PBE0-D3(BJ) run on gas-phase reaction Ga(NEt2)3 + HF → GaF(NEt2)2 + HNEt2 (remark: not checked against measurements; the reactants first form a complex; the barrier from the reactants' complex may be much higher) finished: Δ‡H (one step, 298 K, from separated reactants) = -51.4 kJ mol⁻¹, activation entropy at 298 K and 1 bar for a single step, relative to separated reactants = -146 J/(mol K)
ωB97M-V//ωB97X-D3(BJ) run on gas-phase ligand exchange SiHCl3 + Al(N(CH3)2)3 → SiHCl2N(CH3)2 + Al(N(CH3)2)2Cl (remark: not checked against measurements) finished: activation enthalpy ΔH‡ at 298 K for the singlet pathway from isolated reactants = -17.8 kJ mol⁻¹
PBE0-D3(BJ) run on gas-phase reaction SiH3(NEt2) + NH3 → SiH2(NH2)(NEt2) + H2 (remark: not checked against measurements; the barrier from the reactants' complex may be much higher) finished: Δ‡H (one step, 298 K, from separated reactants) = 127.7 kJ mol⁻¹, activation entropy at 298 K and 1 bar for a single step, relative to separated reactants = -166 J/(mol K)
ωB97M-V//PBE0-D3(BJ) run on gas-phase reaction Ti(OMe)4 + HF → TiF(OMe)3 + MeOH (remark: not checked against measurements; the reactants first form a complex; the barrier from the reactants' complex may be much higher) finished: Δ‡H (one step, 298 K, from separated reactants) = -29.4 kJ mol⁻¹, one-step free-energy barrier at T = 298 K and p = 1 bar, measured from the isolated reactants = 18 kJ mol⁻¹, one-step free-energy barrier at T = 500 K and p = 1 bar, measured from the isolated reactants = 48 kJ mol⁻¹, one-step free-energy barrier at T = 700 K and p = 1 bar, measured from the isolated reactants = 77 kJ mol⁻¹
ωB97M(2)//PBE0-D3(BJ) run on gas-phase reaction Mo(NEt2)4 → Mo(NHEt)(NEt2)3 + C2H4 (remark: not checked against measurements) finished: HTS − H_reactants at 298 K, single step = 276.1 kJ mol⁻¹
PBE0-D3(BJ)//ωB97X-D3(BJ) run on gas-phase oxidative addition Ir(EtCp)(CO) + H2 → IrH2(EtCp)(CO) (remark: the same calculation in ωB97M-V missed its lab check on activation energies; strong spin-orbit coupling is left out) finished: enthalpy barrier at 298 K with respect to the free reactants on the triplet potential energy surface = 41.6 kJ mol⁻¹
ωB97M-V//PBE0-D3(BJ) run on gas-phase reaction Pt(MeCp)(CH3)3 → Pt(MeCp)(CH3) + C2H6 (remark: this method missed its lab check on main-group barriers) finished: transition-state enthalpy relative to reactants at 298 K, one step = 191.5 kJ mol⁻¹
r2SCAN-D4//PBE0-D3(BJ) run on gas-phase reaction In(NEtMe)3 → In(NHMe)(NEtMe)2 + C2H4 (remark: not checked against measurements) finished: HTS − H_reactants at 298 K, single step = 235.2 kJ mol⁻¹